SrLa2Cu2O6 (I4/mmm): theory against experiment

Lattice constant c
- expt.: 19.89 Å (tetragonal)
- expt.: 19.941 Å
- calculated, DFT (PBEsol): 19.69 Å

Lattice constant a
- expt.: 3.865 Å (tetragonal)
- calculated, DFT (PBEsol): 3.823 Å